Calculated properties

Within HSE06, O-vacancy defect near the interface of an amorphous Al2O3 film on amorphous InGaZnO4 (distance to interface 2 = 1.6 Å, in a-InGaZnO4, nearest neighbors 2 × In, 2 × Zn) (remark: one site in one model; this method missed its lab check) is found to have an isotropic Zn-67 hyperfine coupling of the atom with the most spin (charge state +1) of 588.1 MHz.
O-vacancy defect near the interface of an amorphous Al2O3 film on amorphous InGaZn4O7 (4-coordinated site (all Zn) in amorphous InGaZn4O7, 2.2 Å away from interface 1) was studied in HSE06 (remark: one site in one model; this method missed its lab check), where its isotropic Zn-67 hyperfine coupling of the atom with the most spin (charge state +1) equals 183.2 MHz.